Computed values

LAK on r2SCAN geometries gives an O atom (bonded to 4 Zn at 1.92 to 2.16 Å) in Ga-Zn-O in the amorphous phase (Ga:Zn at. ratio 1:2) (pristine, quenched model 3) (remark: such values missed their lab check; a learned potential made the glass) an oxygen-17 quadrupolar coupling C_Q of -1.37 MHz.
LAK on r2SCAN geometries gives an O atom (bonded to 4 In at 2.10 to 2.26 Å) in amorphous In-Zn oxide (In:Zn = 2:1) (defect-free, quenched sample 3) (remark: such values missed their lab check; a learned potential made the glass) an oxygen-17 quadrupolar coupling C_Q of -1.50 MHz.
DFT-r2SCAN predicts that an O atom (bonded to 1 In and 2 Ga; 3.73 Å from the defect) at an O vacancy (charge 0; the missing O was bonded to 1 In, 1 Ga and 1 Zn; nearest metals In at 1.8 Å, Ga at 2.0 Å, Zn at 2.2 Å, In at 3.3 Å and In at 3.5 Å) in amorphous In-Ga-Zn-O (In:Ga:Zn = 2:3:1) (remark: such values missed their lab check; a learned potential made the glass; includes a lasting rearrangement of the glass) has an oxygen-17 quadrupolar coupling C_Q of 4.59 MHz and a quadrupole asymmetry parameter η of 0.61.
HSE06 on r2SCAN geometries gives an O atom (bonded to 2 In and 1 Ga; 2.65 Å from the defect) at an O vacancy (charge +2; the missing O was bonded to 4 In; nearest metals In at 2.1 Å, In at 2.2 Å, In at 2.5 Å, In at 2.6 Å and Zn at 3.4 Å) in amorphous In-Ga-Zn-O (In:Ga:Zn = 10:1:1) (remark: such values missed their lab check; a learned potential made the glass) an oxygen-17 quadrupolar coupling C_Q of 6.29 MHz.
DFT-r2SCAN gives an O atom (bonded to 1 In, 1 Ga and 1 Zn; 3.09 Å from the defect) at an O vacancy (charge 0; the missing O was bonded to 2 In and 1 Ga; nearest metals Ga at 1.5 Å, In at 1.7 Å, In at 2.2 Å, Ga at 3.3 Å and Ga at 3.5 Å) in amorphous In-Ga-Zn oxide (In:Ga:Zn = 1:1:2) (remark: such values missed their lab check; a learned potential made the glass) an oxygen-17 quadrupolar coupling C_Q of 5.06 MHz and a quadrupole asymmetry parameter η of 0.33.
LAK on r2SCAN geometries predicts that an O atom (bonded to 2 Ga and 1 Zn at 1.85 to 1.98 Å) (the lower in coupling of 2 such) in Ga-Zn-O in the amorphous phase (Ga:Zn at. ratio 2:1) (pristine, quenched model 3) (remark: such values missed their lab check; a learned potential made the glass) has an oxygen-17 quadrupolar coupling C_Q of 3.51 MHz.
LAK on r2SCAN geometries predicts that an O atom (bonded to 2 In and 2 Zn; to 2 In and 1 Zn without the defect; 2.69 Å from the defect) at an O vacancy holding two H (charge +2; as one H on metal and a hydroxyl; the missing O was bonded to 3 In and 1 Zn; nearest metals Zn at 1.7 Å, In at 2.0 Å, In at 2.6 Å, In at 3.0 Å and In at 3.6 Å) in In-Zn-O in the amorphous phase (In:Zn at. ratio 1:3) (remark: such values missed their lab check; a learned potential made the glass; the sign means little, as η is near 1) has an oxygen-17 quadrupolar coupling C_Q of 2.32 MHz.
LAK on r2SCAN geometries gives an O atom (bonded to 2 In and 2 Zn at 1.96 to 2.24 Å) in amorphous In-Zn oxide (In:Zn = 1:2) (defect-free, quenched sample 3) (remark: such values missed their lab check; a learned potential made the glass) an oxygen-17 quadrupolar coupling C_Q of 2.61 MHz.
DFT-r2SCAN gives an O atom (bonded to 1 In, 2 Ga and 1 Zn; 3.14 Å from the defect) at an O vacancy with one H 2.3 Å away (charge -1; as H on metal; the missing O was bonded to 2 In and 2 Ga; the metals nearest to the vacant site are In at 1.8 Å, Ga at 2.2 Å, In at 2.4 Å, Ga at 2.4 Å and In at 2.8 Å) in amorphous In-Ga-Zn-O (In:Ga:Zn = 3:2:1) (remark: such values missed their lab check; a learned potential made the glass; metals trap two of the electrons, and in HSE06 such forms are almost never as stable as charge +1) an oxygen-17 quadrupolar coupling C_Q of 3.18 MHz and a quadrupole asymmetry parameter η of 0.05.
DFT-r2SCAN gives an O atom (bonded to 1 In, 1 Ga and 1 Zn; 2.76 Å from the defect) at an O vacancy holding two H (charge 0; as two H on metals; the missing O was bonded to 4 Zn; nearest metals Zn at 1.9 Å, Zn at 1.9 Å, Zn at 1.9 Å, Zn at 2.2 Å and Ga at 3.5 Å) in amorphous In-Ga-Zn-O (In:Ga:Zn = 5:1:6) (remark: such values missed their lab check; a learned potential made the glass) an oxygen-17 quadrupolar coupling C_Q of 4.10 MHz and a quadrupole asymmetry parameter η of 0.40.
DFT-r2SCAN predicts that an O atom (bonded to 2 Ga and 1 Zn; 3.02 Å from the defect) at interstitial H (charge +1; as a hydroxyl; nearest metals Zn at 2.4 Å, Zn at 2.4 Å, Zn at 2.6 Å, Ga at 2.8 Å and Zn at 2.8 Å) in amorphous In-Ga-Zn-O (In:Ga:Zn = 1:3:6) (remark: such values missed their lab check; a learned potential made the glass; includes a lasting rearrangement of the glass) has an oxygen-17 quadrupolar coupling C_Q of 5.60 MHz and a quadrupole asymmetry parameter η of 0.17.
DFT-r2SCAN gives an O atom (bonded to 1 Ga and 2 Zn; 3.26 Å from the defect) at an O vacancy (charge +2; the missing O was bonded to 1 In and 2 Zn; nearest metals Zn at 1.9 Å, Zn at 2.2 Å, Zn at 2.6 Å, In at 3.0 Å and In at 3.4 Å) in amorphous In-Ga-Zn-O (In:Ga:Zn = 1:1:4) (remark: such values missed their lab check; a learned potential made the glass) an oxygen-17 quadrupolar coupling C_Q of 3.77 MHz and a quadrupole asymmetry parameter η of 0.24.
LAK on r2SCAN geometries gives an O atom (bonded to 2 In and 2 Zn at 2.06 to 2.17 Å) in amorphous In-Ga-Zn oxide (In:Ga:Zn = 2:1:3) (defect-free, quenched sample 7) (remark: such values missed their lab check; a learned potential made the glass) an oxygen-17 quadrupolar coupling C_Q of 3.08 MHz.
LAK on r2SCAN geometries gives an O atom (bonded to 2 In and 1 Ga; 3.06 Å from the defect) at an O vacancy holding one H (charge -1; as H on metal; the missing O was bonded to 4 In; nearest metals In at 2.0 Å, In at 2.1 Å, In at 2.3 Å, In at 2.4 Å and In at 3.8 Å) in In-Ga-O in the amorphous phase (In:Ga at. ratio 1:1) (remark: such values missed their lab check; a learned potential made the glass; it may ionize in a larger cell; metals trap two of the electrons, and in HSE06 such forms are almost never as stable as charge +1) an oxygen-17 quadrupolar coupling C_Q of 4.53 MHz.
LAK on r2SCAN geometries predicts that an O atom (bonded to 1 In and 2 Ga; 3.55 Å from the defect) at an O vacancy (charge +2; the missing O was bonded to 1 In, 1 Ga and 2 Zn; nearest metals Ga at 2.1 Å, Zn at 2.4 Å, In at 2.6 Å, Zn at 2.8 Å and In at 3.1 Å) in amorphous In-Ga-Zn-O (In:Ga:Zn = 2:1:2) (remark: such values missed their lab check; a learned potential made the glass; includes a lasting rearrangement of the glass) has an oxygen-17 quadrupolar coupling C_Q of 3.56 MHz.
HSE06 on r2SCAN geometries predicts that an O atom (bonded to 1 In and 3 Zn; 3.09 Å from the defect) at two interstitial H from a split H2 (charge 0; as one H on metal and a hydroxyl; the metals nearest to either H are Zn at 1.7 Å, Zn at 1.7 Å, Zn at 2.3 Å, Zn at 2.4 Å and Zn at 2.6 Å) in amorphous In-Zn oxide (In:Zn = 1:5) (remark: such values missed their lab check; a learned potential made the glass) has an oxygen-17 quadrupolar coupling C_Q of 4.62 MHz.